Calculated properties

Q: What does r2SCAN give for the (101) surface of SrCoZnP in P4/nmm (7.0 Å film)?
A: The specific surface energy is 0.7 J/m².

Q: What does PBEsol+U give for a (0 1 0) slab of lapieite (NiCuSbS<sub>3</sub>) (11.1 Å thick) (remark: doubtful: it includes the strain energy of another functional's geometry)?
A: The specific surface energy is 0.7 J/m².